First-principles data

ferroelectric orthorhombic hafnia, v(Hf) defect, lowest-energy structure taken separately for each charge
functional: r2SCAN meta-GGA
remark: not checked against measurements
algebraically smallest eigenvalue of P_ij, the elastic dipole tensor, in the -2 charge state with E_F at the valence-band edge (positive if the crystal expands): -2.5 eV
middle eigenvalue of the elastic dipole tensor, charge state -2, E_F at the valence band maximum (positive for lattice expansion): 8.2 eV
maximum principal elastic dipole, charge -2, E_F − E_VBM = 0 (positive for expansion): 17.9 eV